Formula	Symmetry	Method	Remark	Result
orthorhombic WSO2	Cmmm, no. 65	r2SCAN meta-GGA	doubtful: the cell and its end members may not have kept one structure	E_mix (ref. WO3 and WS3, both P6/mmm) 260.0 meV per atom
orthorhombic NbInGa	Cmcm, no. 63	HSE06 hybrid DFT	-	volume per atom 18.3 Å³ per atom